DFT results

r2SCAN meta-GGA predicts that an O vacancy with added NH near the interface of SiO2 on Si0.5Ge0.5(001) strained to Si (0.3 Å from interface 1 on the Si0.5Ge0.5 side) (remark: one site in one model; a metastable level in HSE06; the passivant doesn't stay bonded at the defect; its rebonding leaves an atom further out short of a bond; the same calculation in HSE06 missed its lab check) has an E(-1/-2) − E_V, with E_V of Si0.5Ge0.5 of 0.36 eV. HSE06 hybrid DFT predicts that a Ge vacancy with added H near the interface of pseudomorphic Si0.5Ge0.5 on Si(001) (3.5 Å from interface 1 on the Si0.5Ge0.5 side) (remark: one site in one model; one charge is only metastable; this method missed its lab check) has an E(+1/0) − E_V, with E_V of Si0.5Ge0.5 of -0.20 eV. HSE06 hybrid DFT gives a Si dangling bond (backed by one Ge, one O and one Si) with As in place of the Si near the interface of HfO2/SiO2 on Si0.5Ge0.5(001) strained to Si (interface 1 (upper (001) face of Si0.5Ge0.5 under SiO2), 0.6 Å into Si0.5Ge0.5) (remark: one site in one model; a metastable level; this method missed its lab check) an E(-1/-2) − E_V, with E_V of Si0.5Ge0.5 of 0.74 eV.